Computed values

Task: estimate the r2SCAN result for tetragonal gold indium gallium sulfide (Au₂InGaS₄) [I4̄].
Answer: crystallographic density Dx 6.484 g/cm^3, mean nearest-neighbor separation 2.375 Å, a-axis length 5.721 Å, lattice parameter c 11.06 Å and mean distance between the gold site and the 4 closest atoms 2.513 Å